## clean Cu(111), ordered monolayer of the sulfonic acid C12H26O3S (R-SO3H → RSO3* + ½ H2, R = dodecyl), 5.21 molecules per square nanometre, with 2 in the computational cell
rev-vdW-DF2 results
remark: this kind of calculation missed its lab check
monolayer thickness (top atom of the uncoated surface to top atom of the molecules, excluding H): 16.4 Å

## Y₅Si₃C (P6₃/mcm), r2SCAN lattice parameters and atomic positions
r²SCAN + Boltzmann transport with a constant mean free path results
remark: not checked against measurements
relative resistivity change in a transverse magnetic field (orbital effect, averaged over three axes, B times mean free path of 100 T nm): 2.8 %
relative resistivity change in a transverse magnetic field (orbital effect, averaged over three axes, B times mean free path of 1000 T nm): 60 %
longitudinal orbital MR ratio [ρ(B) − ρ(0)]/ρ(0) at Bℓ = 100 T nm, three-axis mean: 1.4 %
longitudinal orbital MR ratio [ρ(B) − ρ(0)]/ρ(0) at Bℓ = 1000 T nm, three-axis mean: 23 %

## ZnInGaO₄ (R3m), W_Ga, under the most favourable growth conditions for the dopant, Δμ_W = -0.36 eV and Δμ_Ga = -0.8 eV relative to the elemental phases
r²SCAN with HSE06 band edges results
remark: an unsure finite-size correction; not checked against measurements
charge-state +3 formation energy (E_F at the VB maximum): -5.76 eV
defect formation energy at mid-gap: -1.22 eV

## perovskite SrTiO3 with 1 Hf for Ti in 4 formula units, (110) film at 0% biaxial strain, space group P1, pseudocubic axes a ≤ b, single domain at 0 K and fixed strain
DFT-PBEsol results
remark: the same calculation in r2SCAN+rVV10 missed its lab check; a very soft mode makes the permittivity uncertain normal to the film; for one orientation of the dopants; the cell is polar, so this may be a frozen ferroelectric's response; omits the quantum motion that keeps real SrTiO3 non-polar
average total (electronic + ionic) dielectric constant: 78.8
out-of-plane ε(0): 82.6
static relative permittivity along the a axis: 84.6
static dielectric constant along b: 97.6
static permittivity ε_c: 54.3

## gas-phase dissociative electron attachment e⁻ + SiMe2(NHMe) → SiMe2⁻ + NHMe
r²SCAN-D4//ωB97X-D3(BJ) results
remark: not checked against measurements
thermochemical threshold at 0 K: 2.60 eV

## O2 adsorbed on Ir(111), with a quarter layer of O in fcc hollows (2×2), coverage 0.98 per nm², intact
r²SCAN+rVV10 results
shortest bond length between an O atom of the adsorbate and an Ir atom of the surface: 1.99 Å
maximum change in O–O bond length upon adsorption: 0.218 Å

## gaseous GeH(NH2), name: amidohydridogermanium
binary-encounter-Bethe (BEB) theory on Hartree-Fock orbitals with an ωB97M-V threshold results
remark: not checked against measurements
total ionization cross section at an incident electron energy of 10 eV: 0.237 Å²
total ionization cross section at an incident electron energy of 12 eV: 0.823 Å²
total ionization cross section at an incident electron energy of 15 eV: 1.88 Å²
total ionization cross section at an incident electron energy of 20 eV: 3.39 Å²
total ionization cross section at an incident electron energy of 30 eV: 5.37 Å²
total ionization cross section at an incident electron energy of 50 eV: 6.66 Å²

## Si₃Ge (P-4m2) with a substitutional Bi concentration of 2.5×10²⁰/cm³ (0.694% of Si lattice sites), ordered alloy, periodic array of neutral dopants, site beside 2 Si and 2 Ge, at the undoped r2SCAN lattice, site symmetry mm2, no spin-orbit coupling
LAK on r²SCAN geometries results
remark: the same calculation in HSE06 missed its lab check; another form is close in energy, and other methods may prefer it; the sampled k-points may miss some valleys
optical mass m_opt with the donors replaced by host atoms and jellium at the same free-electron count: 0.450 m₀
bare plasma energy of the jellium-doped host at the same electron density: 0.877 eV

## TiO₂ with an amorphous structure, one Ne atom, passing through a ring of 5 Ti and 5 O at one periodic cell's bottleneck, centred 1.64 Å from the nearest atom of the undisturbed structure, closest contact 2.23 Å between Ne of the gas and O of the glass
PBE0-D3(BJ) on r²SCAN+rVV10 geometries results
remark: not checked against measurements; a learned potential made the glass
gas permeation barrier, taken as the maximum insertion energy along the easiest path through the glass with respect to the free gas: 1.73 eV
diffusion barrier (highest point on the lowest-barrier path through the glass, relative to the lowest-energy site): 1.65 eV

## SiHF* → SiH* + F* on the Si-terminated (101̄1) surface of hexagonal MoSi₂
harmonic transition-state theory on r²SCAN+rVV10//rev-vdW-DF2 results
remark: the same calculation in rev-vdW-DF2 missed its lab check on barriers
log10(k_1/s⁻¹), forward step, T = 200 °C: 8.3
log10(k_1/s⁻¹), forward step, T = 300 °C: 9.0
log10(k_1/s⁻¹), forward step, T = 400 °C: 9.5
log10 of the site-normalized backward rate constant in s⁻¹ at unit coverages, 300 °C: 7.2

## t-Hf₀.₅Zr₀.₅O₂ (P42/nmc), ε_xx = ε_yy = +1% referred to the polar phase's (101) plane, this phase's own lowest-energy orientation, one SQS realization, Hf₁₆Zr₁₆O₆₄
DFT-PBEsol results
remark: not checked against measurements
mean optical dielectric constant: 5.37

## the gas-phase dissociative electron attachment e⁻ + Ti(NMe2)2 → Ti(NMe2)⁻ + NMe2
r²SCAN-D4//ωB97X-D3(BJ) results
remark: not checked against measurements
thermochemical threshold at 0 K: 3.00 eV